Ti2GeWN6 [No. 14]; DFT (r2SCAN); formation energy per atom: -0.91 eV atom⁻¹
TiNi2Si2Bi [No. 47]; DFT (r2SCAN); ρ_calc: 7.53 g/cm^3; decomposition energy (negative if stable): 204 meV atom⁻¹; cohesive energy Ec: 4.66 eV atom⁻¹; Fermi-level density of states: 0.60 per eV per atom
NbPdS3 [No. 12]; r2SCAN+rVV10; ρ_calc: 4.92 g/cm^3; decomposition energy (negative if stable): 72 meV atom⁻¹; cohesive energy Ec: 4.95 eV atom⁻¹; Fermi-level density of states: 0.38 per eV per atom
TiNb2Fe4Al [No. 123]; DFT-PBEsol; ρ_calc: 7.81 g/cm^3; decomposition energy (negative if stable): 46 meV atom⁻¹; Fermi-level density of states: 0.57 per eV per atom
Fe3SnSi [No. 6]; DFT (r2SCAN); mean atomic volume: 15.9 Å3/atom
Ti2RuO5 [No. 31]; r2SCAN+U; formation energy per atom: -2.66 eV atom⁻¹
Cu5FeRh6O13 [No. 187], double counting: following, kelvin: 600; r2SCAN+DMFT at 600 K, paramagnetic; DMFT bandgap Eg in the PM phase: 1.5 eV; largest long-lived local moment of the paramagnet along a single axis from dynamical mean-field theory: 4.58 Bohr magnetons; largest instantaneous local magnetic moment along one axis from DMFT: 4.62 Bohr magnetons
Ta2VMnFe2Sb3 [No. 156]; DFT (r2SCAN); bulk modulus B0: 139 GPa
Hf2Sn4Nb2O13 [P1]; r2SCANh; mean atomic volume: 14.7 Å3/atom
HfMoO4 [No. 115]; r2SCAN+U (remark: the magnetic order is undecided); largest local moment: 1.34 Bohr magnetons; saturation magnetization: 0.37 T; energy advantage of parallel spin alignment over the best alternative arrangement: 0.0 meV per magnetic atom
Fe4Co3Ni [Im-3m], (321) surface; DFT-PBEsol; E_surf: 2.74 J/m²
Th6P5 [C2/m], no spin; hybrid DFT (HSE06); formation energy per atom: -1.55 eV atom⁻¹
CoGaGe [No. 166]; DFT (r2SCAN); ρ_calc: 7.65 g/cm^3; cohesive energy Ec: 3.88 eV atom⁻¹; Fermi-level density of states: 0.607 per eV per atom
BaBi2O5(1 1 2) [No. 63]; DFT (r2SCAN); E_surf: 0.38 J/m²
Gd2IrO5 [No. 130]; r2SCAN+rVV10 (remark: the magnetic order is undecided); net magnetic moment μ: 1.44 μB per atom
K8Pb2O7(O2) [No. 1]; DFT (r2SCAN); formation energy per atom: -1.32 eV atom⁻¹
CoInIrS4 [No. 12]; r2SCAN+rVV10; largest local moment: 2.31 Bohr magnetons; saturation magnetization: 0.00 T; energy advantage of parallel spin alignment over the best alternative arrangement: -27 meV per magnetic atom
YAuF6 [No. 15]; DFT (r2SCAN); calculated direct gap Eg^dir: 2.98 eV
BeSiO3 [R-3c]; DFT (r2SCAN); shear modulus: 206 GPa; Young's modulus E: 502 GPa
Ba3SrTi2Tc2O12 [No. 224]; DFT (r2SCAN); formation energy per atom: -2.92 eV atom⁻¹
B2O2S [P21/m]; r2SCAN+rVV10; calculated direct gap Eg^dir: 4.27 eV
MgSi5 [P-3m1]; DFT (r2SCAN); formation energy per atom: 0.08 eV atom⁻¹
CaZr5C3 [P21/m]; DFT (r2SCAN) (remark: the magnetic order is undecided); net magnetic moment μ: 0.01 μB per atom
YFe3 [No. 166]; DFT (r2SCAN); net magnetic moment μ: 1.62 μB per atom [expt.: saturation moment per atom 1.25 μB]
ZnGaCN3 [No. 9]; HSE06+D3; net magnetic moment μ: 0.00 μB per atom
Pd6S [P-31c]; DFT (r2SCAN); ρ_calc: 10.38 g/cm^3; decomposition energy (negative if stable): 4 meV atom⁻¹; cohesive energy Ec: 4.09 eV atom⁻¹; Fermi-level density of states: 0.57 per eV per atom
ScIrH3 [P-3m1]; DFT (r2SCAN); total releasable H2 content by weight: 1.26 %
rock-salt cadmium oxide; AFQMC on cohesion (with the RPA's size correction); auxiliary-field QMC cohesive energy E_coh: 3.22 eV atom⁻¹; correlation fraction of the cohesive energy (E_coh^corr/E_coh): 54 % [expt.: cohesive energy 147.5 kcal/mol (atomization energy per formula unit)]
CoScVS4 [No. 91]; r2SCAN+rVV10; largest local moment: 1.66 Bohr magnetons; saturation magnetization: 0.27 T; absolute value of the spin polarization at EF: 100 %; energy advantage of parallel spin alignment over the best alternative arrangement: 4 meV per magnetic atom
MgCoNi(0 1 1) [No. 74]; DFT (r2SCAN); E_surf: 1.79 J/m²
Zr2Zn2Sn [P-62m]; PET-MAD, harmonic, on a structure that the potential relaxed and DFT didn't; MLIP-predicted lowest ω_opt(Γ) (< 0 if imaginary): 40 cm^-1; ML-potential frequency of the top Gamma-point phonon excluding the LO shift: 282 cm^-1; lowest phonon frequency at cell-doubling wavevectors from a machine-learning potential (negative if imaginary): 12 cm^-1; wavenumber of the largest imaginary mode from a machine-learned force field (written as negative, 0 if absent): 0 cm^-1; maximum phonon frequency (machine-learning potential): 282 cm^-1; ⟨ωph⟩ (ML potential): 144 cm^-1
YTaN [No. 129]; DFT (r2SCAN); ρ_calc: 9.63 g/cm^3; decomposition energy (negative if stable): 103 meV atom⁻¹; cohesive energy Ec: 6.83 eV atom⁻¹; Fermi-level density of states: 0.69 per eV per atom